First-principles data

r²SCAN+rVV10 run on FeIn2Se3S [P1, #1] finished: volume = 25.1 Å³ per atom